compound  case  method  remark  result
phosphosilicate glass (P/Si molar ratio 0.125, simulated as Si<sub>32</sub>P<sub>4</sub>O<sub>74</sub>)  reaction Si-O + HF → Si-F + H-O of one molecule with one Si-O bond, attack on the Si of an SiO4 unit at one 1.62 Å bond chosen for a low saddle point, leaving O shared by 2 Si with a bridging angle of 132°  r2SCAN+rVV10  barely checked against measurements; the glass is a bond-switching model; probably about 0.2 eV too low, to judge by coupled cluster on molecules  E<sub>TS</sub> (vs. free gas + empty glass) 0.43 eV; activation energy E<sub>a</sub> from the lowest-energy pre-reaction state at the bond 1.08 eV
amorphous Al2O3 with 7.2 OH per nm²  reaction phenol → OPh* + H* (by O-H scission), 1.11 nm² cell  r2SCAN+rVV10  this method missed its lab check on barriers; a lower path may exist; one patch of a glass that a learned potential made; the slab has a lower form  apparent barrier (transition state vs. separated reactants) -0.53 eV
OH-terminated amorphous SiO<sub>2</sub> (4.1 OH nm⁻²)  reaction O-H* + Ru(EtCp)2 → O-Ru(EtCp)* + EtCpH (Ru(EtCp)2 = bis(ethylcyclopentadienyl)ruthenium) at a full inhibitor layer of dichlorodimethylsilane (bound by SiMe2Cl2 + H* → SiC2H6Cl* + HCl; 2.8 per nm²), supercell area of 1.45 nm²  optB88-vdW//r2SCAN+rVV10  not checked against measurements; one patch of a glass that a learned potential made; the slab has a lower form  apparent barrier (transition state vs. separated reactants) 1.25 eV; activation barrier relative to the adsorbed state 2.10 eV; reaction energy from the separated reactants to the adsorbed products 0.89 eV; E(separated products) − E(separated reactants) 1.83 eV
amorphous SiBCN with 8 at.% H (Si<sub>28</sub>B<sub>24</sub>N<sub>54</sub>C<sub>8</sub>H<sub>10</sub> model)  reaction B-N + H2 → B-H + H-N of one molecule with one B-N bond, 3-bond average, typical sites  PBE0-D3(BJ) on r2SCAN+rVV10 geometries  barely checked against measurements; the glass is a bond-switching model; this glass's gap and easiest reactions may be those of defects; probably about 0.2 eV too low, to judge by coupled cluster on molecules; at some sites the attacked bond doesn't fully break  E<sub>TS</sub> (vs. free gas + empty glass) 1.73 eV; activation energy E<sub>a</sub> from the lowest-energy pre-reaction state at the bond 1.90 eV
NH<sub>2</sub>/OH/NH-terminated amorphous Si<sub>2</sub>N<sub>2</sub>O (1.7, 3.4 and 3.4 groups/nm², respectively)  reaction MoF6 → MoF5* + F* (opening one of the surface's Si-N bonds), supercell area of 1.18 nm²  rev-vdW-DF2//r2SCAN+rVV10  r2SCAN+rVV10 missed its lab check on barriers; a higher saddle may lie on the way; its edge-sharing tetrahedra may be unusually reactive; one patch of a glass that a learned potential made; the slab has a lower form  apparent barrier (transition state vs. separated reactants) 0.50 eV
W(110) (clean surface)  reaction [CH2O]* + Ru(EtCp)2 → EtCp* + [CH2O]Ru(EtCp)* (Ru(EtCp)2 = bis(ethylcyclopentadienyl)ruthenium) at a full inhibitor layer of trimethoxy(propyl)silane (bound by Si(nPr)(OMe)3 → SiC5H13O2* + CH2O* + ½ H2; 2.0 per nm²), supercell area of 1.48 nm²  r2SCAN+rVV10  not checked against measurements; from a constrained structure, not a true saddle  apparent barrier (transition state vs. separated reactants) 4.85 eV; activation barrier relative to the adsorbed state 5.88 eV
β-phase Si<sub>3</sub>N<sub>4</sub>(0001) covered by 6.0 OH and 6.0 NH per nm²  reaction O-H* + Ru(EtCp)2 → O-Ru(EtCp)* + EtCpH (Ru(EtCp)2 = bis(ethylcyclopentadienyl)ruthenium) at a full inhibitor layer of bis(dimethylamino)dimethylsilane (bound by SiMe2(NMe2)2 + H* → SiC4H12N* + C2H7N; 2.0 per nm²), less one molecule per cell,, supercell area of 1.50 nm²  rev-vdW-DF2//r2SCAN+rVV10  not checked against measurements; from a constrained structure, not a true saddle; the slab has a lower form  apparent barrier (transition state vs. separated reactants) 0.25 eV; activation barrier relative to the adsorbed state 1.30 eV; E<sub>TS</sub>(inhibited) − E<sub>TS</sub>(uninhibited), each at its best site -0.60 eV
hydrogenated amorphous silicon nitride (SiN:H) with 20% H (modelled as Si44N62H26)  reaction Si-N + NH3 → Si-NH2 + H-N of one molecule with one Si-N bond, at one 1.75 Å bond picked as typical, with the attacked Si bonded to 4 N, and the leaving N to 3 Si at angles of 116° and 125° to the bond  r2SCAN+rVV10  barely checked against measurements; the glass is a bond-switching model; probably about 0.2 eV too low, to judge by coupled cluster on molecules; the attacked bond doesn't fully break  E<sub>TS</sub> (vs. free gas + empty glass) 2.86 eV; activation energy E<sub>a</sub> from the lowest-energy pre-reaction state at the bond 3.11 eV
pristine C54-TiSi<sub>2</sub>(001)  reaction HfCl4 → HfCl3* + Cl* at a full inhibitor layer of 3-hexyne (bound by hexyne → C6H9* + H*; 2.6 per nm²), less one molecule per cell,, supercell area of 1.57 nm²  optB88-vdW//r2SCAN+rVV10  not checked against measurements; from a constrained structure, not a true saddle; the slab has a lower form  apparent barrier (transition state vs. separated reactants) -2.27 eV; activation barrier relative to the adsorbed state 0.86 eV; E<sub>TS</sub>(inhibited) − E<sub>TS</sub>(uninhibited), each at its best site 0.94 eV
bare Mo(110)  reaction [C4H9S]* + Ru(tmm)(CO)3 → [C4H9S]Ru(tmm)(CO)2* + CO (Ru(tmm)(CO)3 = tricarbonyl(trimethylenemethane)ruthenium) at a full inhibitor layer of butanethiol (bound by BuSH → C4H9S* + ½ H2; 5.9 per nm²), less one molecule per cell,, 1.54 nm² cell  r2SCAN+rVV10  not checked against measurements; from a constrained structure, not a true saddle; the top may be a constrained point on the way into the layer  apparent barrier (transition state vs. separated reactants) 1.58 eV
Cu(111) (clean surface)  reaction HfCl4 → HfCl3* + Cl* at a full inhibitor layer of hexanethiol (bound by HexSH → C6H13S* + ½ H2; 6.1 per nm²), supercell area of 1.48 nm²  rev-vdW-DF2//r2SCAN+rVV10  not checked against measurements; an inhibitor lifts off the surface, over an unknown barrier; from a constrained structure, not a true saddle; includes a rearrangement of the surface; the inhibitors move aside, over an unknown barrier; the top may be a constrained point on the way into the layer  apparent barrier (transition state vs. separated reactants) 1.74 eV; activation barrier relative to the adsorbed state 1.99 eV; E<sub>TS</sub>(inhibited) − E<sub>TS</sub>(uninhibited), each at its best site 2.38 eV
Si<sub>46</sub>N<sub>32</sub>C<sub>26</sub>H<sub>28</sub> model of a-SiCN:H at 21 at% H  reaction Si-H + HF → Si-F + H2 of one molecule with one Si-H bond, cleavage of one 1.48 Å bond chosen for a low-lying product, between an attacked Si bonded to 1 H and 3 N and a leaving H bonded to 1 Si  rev-vdW-DF2 on r2SCAN+rVV10 geometries  barely checked against measurements; the glass is a bond-switching model; this glass's gap and easiest reactions may be those of defects; probably about 0.2 eV too low, to judge by coupled cluster on molecules  E<sub>TS</sub> (vs. free gas + empty glass) 1.23 eV; activation energy E<sub>a</sub> from the lowest-energy pre-reaction state at the bond 1.63 eV
OH-terminated amorphous Ta<sub>2</sub>O<sub>5</sub> (4.7 OH nm⁻²)  reaction O-H* + MoO2Cl2 → O-MoOCl2(OH)*, supercell area of 1.27 nm²  ωB97M-V//r2SCAN+rVV10  r2SCAN+rVV10 missed its lab check on barriers; a lower path may exist; a proton moves first, over the path's highest saddle; one patch of a glass that a learned potential made; other bonds change too; the slab has a lower form  transition-state energy (relative to the separated reactants, after a proton's move) -1.36 eV
amorphous MoO3 with 4.1 OH per nm² (a model of molybdenum's native oxide)  reaction O-H* + MoO2Cl2 → O-MoO2Cl* + HCl at a full inhibitor layer of butanethiol (bound by BuSH + OH* → C4H9S* + H2O; 4.1 per nm²), less one molecule per cell,, 1.46 nm² cell  HSE06-D3(BJ)//r2SCAN+rVV10  not checked against measurements; one patch of a glass that a learned potential made  apparent barrier (transition state vs. separated reactants) -0.08 eV; activation barrier relative to the adsorbed state 0.96 eV; E<sub>TS</sub>(inhibited) − E<sub>TS</sub>(uninhibited), each at its best site -0.34 eV; reaction energy from the separated reactants to the adsorbed products -0.08 eV; E(separated products) − E(separated reactants) 0.16 eV
disordered RuO2 layer on Ru(0001), with 3.8 OH per nm² (a model of ruthenium's native oxide)  reaction O-H* + SiMe2(NMe2)2 → O-SiMe2(NMe2)* + HNMe2 (SiMe2(NMe2)2 = bis(dimethylamino)dimethylsilane), 1.57 nm² cell  r2SCAN+rVV10  this method missed its lab check on barriers; a higher saddle may lie on the way; its electronic state is in doubt; one patch of a glass that a learned potential made  apparent barrier (transition state vs. separated reactants) -1.11 eV
OH-terminated amorphous HfO<sub>2</sub> (6.7 OH nm⁻²)  reaction Ti(NMe2)4 → Ti(NMe2)3* + NMe2* (Ti(NMe2)4 = tetrakis(dimethylamido)titanium), supercell area of 1.19 nm²  ωB97M-V//r2SCAN+rVV10  r2SCAN+rVV10 missed its lab check on barriers; a lower path may exist; one patch of a glass that a learned potential made  apparent barrier (transition state vs. separated reactants) -0.70 eV